First-principles data

Calculations on Ho4Ag2O7 in C2/m with r²SCAN yield an average volume per atom of 16 Å³ per atom.

With r²SCAN, we obtain for Ir4GaB3 in Pmmm an average volume per atom of 12 Å³ per atom.